{"formula": "Ti3V3C4", "sg": "P3m1", "xc": "GGA-PBEsol", "mass per unit volume [g/cc]": 5.156, "average nearest-neighbor distance [angstrom]": 2.036, "lattice constant a [angstrom]": 2.981, "unit-cell parameter c [angstrom]": 14.41, "mean first-shell distance ⟨R⟩ for the V site [angstrom]": 2.073}
{"formula": "Fe2Pt2Ni3", "sg": "Cmmm", "xc": "GGA-PBEsol", "longest Pt–X distance (X = first-shell neighbor) [angstrom]": 2.768}